Simulation summary

| compound | symmetry | case | method | remark | result | observed |
|---|---|---|---|---|---|---|
| TlSbF4 | C2 | - | r2SCAN | doubtful: two programs disagree under PBEsol | a-axis lattice constant 7.706 Å; b-axis lattice constant 4.813 Å; lattice parameter c 6.377 Å; lattice parameter β (conventional cell) 104.4 degrees | - |
| monoclinic InLaSr2Te4 | P2/m | - | r2SCAN | - | G_Hill 19.65 GPa; E_Hill 49.56 GPa; Poisson's ratio from the Hill-averaged bulk and shear moduli 0.261; longitudinal wave speed c_L in a polycrystal 3.406 km s⁻¹; S-wave velocity of the polycrystalline material 1.938 km s⁻¹ | - |
| orthorhombic Ag2GeS3 | Cmc2_1 | (100) biaxial strain, ε = +0.8% | HSE06 | - | maximum first-shell Ge–neighbour separation r_max 2.352 Å; strain along the (100) plane normal -0.937 % | - |
| tetragonal AlFeHf2 | P4/mmm | - | PET-OMat-S (machine-learned potential) | - | lowest q = 0 optical phonon frequency ν_opt (minus sign if imaginary) 88.87 cm⁻¹ | - |
| orthorhombic IrGe | Pnma | - | vdW-DF2 | - | density of electronic states g(E) within roughly 0.2 eV on either side of the Fermi level 0.485 states/eV per atom; G_Hill 52.29 GPa; E_Hill 136.0 GPa; Poisson's ratio from the Hill-averaged bulk and shear moduli 0.300; longitudinal wave speed c_L in a polycrystal 3.873 km s⁻¹; S-wave velocity of the polycrystalline material 2.069 km s⁻¹ | - |
| CsCa2BiO5 | Immm | - | HSE06 | - | atomic volume 16.0 Å³/atom | - |
| BaMgSbH | P4/nmm | - | WC | - | atomic volume 24.5 Å³/atom | - |
| monoclinic SnSiSSe3 | P2_1/m | - | PET-OMAD-S+D3(BJ) (machine-learned potential) | doubtful: it relaxed to a cell whose proportions differ from the given one's by over 8%; without LO-TO splitting | top zone-centre optical mode 422 cm⁻¹ | - |
| trigonal Hg5CdSSe5 | P3m1 | - | PET-MAD-S 1.6 (machine-learned potential) | - | G_Hill 14.54 GPa; E_Hill 39.66 GPa; elastic tensor component C11 68.23 GPa; elastic tensor component C12 41.10 GPa; elastic tensor component C13 34.19 GPa; elastic tensor component C33 80.50 GPa | - |
| Co8BC3 | C2/m | spins alternating (010) planes | PBEsol | doubtful | net magnetic moment μ 0.06 Bohr magnetons per atom | - |
| Mg3Cd4Se7 | R3m | - | PBEsol | - | enthalpy of formation -0.84 eV per atom | - |
| orthorhombic Mn2BaNP | Cmcm | at 7.5 gigapascals | PBEsol | not the ground state | density of electronic states g(E) within roughly 0.2 eV on either side of the Fermi level 0.754 states/eV per atom; degree of spin polarisation around E_F -20.35 %; largest atomic spin magnetic moment 0.999 μB | - |
| monoclinic Si4H8N2S2 | C2/c | - | HSE06 | - | computed band-gap energy 4.30 eV | - |
| monoclinic ordered GeSe0.25Te0.75 | Cm | - | HSE06 | - | computed band-gap energy 0.62 eV | - |
| tetragonal TiPb2O4 | I4/mmm | - | LDA | - | computed band-gap energy 1.32 eV | - |
| tetragonal ZnPt4Ru | P4/mmm | - | PBEsol | - | density of electronic states g(E) within roughly 0.2 eV on either side of the Fermi level 0.829 states/eV per atom; G_Hill 106.2 GPa; E_Hill 281.1 GPa; elastic tensor component C11 442.1 GPa; elastic tensor component C12 156.1 GPa; elastic tensor component C13 209.8 GPa | - |
| trigonal CrRbTe2O8 | P-3 | - | r2SCAN | - | atomic volume 16.8 Å³/atom | - |
| orthorhombic MoTiAs2 | Pmc2_1 | - | WC | - | density of electronic states g(E) within roughly 0.2 eV on either side of the Fermi level 0.456 states/eV per atom | - |
| monoclinic C2H7NS | Cc | at 4.5 gigapascals | rVV10 | doubtful: two programs disagree under rVV10 | electron effective mass 0.96 m0 | - |
| monoclinic Ni5Si2 | C2/c | - | MACE-MPA-0 (machine-learned potential) | - | enthalpy of formation -0.45 eV per atom | Ni5Si2 (P321): formation enthalpy = -302 kJ/mol (298 K) |
| orthorhombic Al4Ir3Co2 | Pmmm | - | PET-OMat-S (machine-learned potential) | without LO-TO splitting | top zone-centre optical mode 391 cm⁻¹ | - |
| cubic Ni2Nb | Fd-3m | (001) biaxial strain, ε = +0.8% | r2SCAN | - | density of electronic states g(E) within roughly 0.2 eV on either side of the Fermi level 1.662 states/eV per atom; total energy per atom referenced to zero strain 1.330 meV atom⁻¹; average in-plane normal stress (+ tensile, − compressive) 2.367 GPa | - |
| orthorhombic PdLa | Cmcm | - | HISS | - | atomic volume 26.1 Å³/atom | - |
| tetragonal Al6Ni4RuIr | I4mm | - | PET-OMat-S (machine-learned potential) | - | bulk modulus B 175 GPa | - |